Task: estimate the HSE06 result for tetragonal NiSnPF (space group P4/mmm).
Answer: calculated band gap 0.00 eV

Task: estimate the HSE06@PBE result for monoclinic Zn3Cd3STe5 (space group Cm).
Answer: calculated band gap 1.45 eV

Q: What does HSE06 give for orthorhombic TiSi2O6 (space group C222) (lattice fixed to that of GeSi2O6)?
A: The calculated band gap is 6.31 eV.

Task: estimate the HSE06@PBE result for tetragonal SnPbO2 (space group P4mm) (+1% [110] uniaxial strain).
Answer: calculated band gap 1.28 eV